DFT results

crystal  space group  case  theory  remark  elastic strain energy [meV per atom]
InGaSbBi  R3m, #160  biaxially strained by +3% in the (10-10) plane, cell otherwise fixed  DFT-PBEsol  doubtful  16.31